Computed values

| crystal | system | functional | remark | vertical level above valence band (charge 0 to +1) [eV] | vertical level below conduction band (charge 0 to +1) [eV] | vertical level above valence band (charge 0 to -1) [eV] | vertical level below conduction band (charge 0 to -1) [eV] |
|---|---|---|---|---|---|---|---|
| Si0.4N0.4O0.2 glass | Br-for-N substitution (BrN), site-averaged | HSE06 | this method missed its lab check in oxides; a learned potential made the glass; only 1 of 6 sites gave a value | 0.50 | 4.12 | 5.42 | -0.80 |